{"compound": "tetragonal Cd5OS4", "space_group": "I-4m2", "system": "(1 0 0) facet, 4.1 Å thick layer", "method": "HSE06", "remark": "doubtful: the cells may differ in a second way, such as a distortion that only some of them made, so their differences needn't come from the stated change", "theoretical electronic band gap [eV]": 2.5}
{"compound": "tetragonal rutile VO2", "system": "(0 0 1) facet, 5.6 Å thick layer", "method": "LDA", "theoretical electronic band gap [eV]": 0.0, "observed": "bulk VO2 (monoclinic): band gap 0.7 eV (semiconducting phase below 68 C)"}
{"compound": "tetragonal YRhBi2", "space_group": "P4/nmm", "system": "(1 0 0) facet, 4.5 Å thick layer", "method": "LDA", "theoretical electronic band gap [eV]": 0.0}
{"compound": "Cs2In2As2O", "space_group": "C2/m", "system": "(010) surface, 10.8 Å film", "method": "HSEsol", "theoretical electronic band gap [eV]": 1.4}